Computed values

crystal & case & theory & remark & energy of the initial state relative to the neutral passivated site alone [eV] \\
\hline
•As(Ga2As) dangling bond near the Al2O3/GaAs(001) interface with As termination & 1.6 Å into the GaAs from interface 2, the lower As-terminated (001) face of GaAs against Al2O3, total charge 0, reaction: As-H → H in one of that atom's back bonds & RPBE & one path at one site in one model; the bonds that change differ from those named; the reactants have a lower arrangement; not checked against measurements & 0.30 \\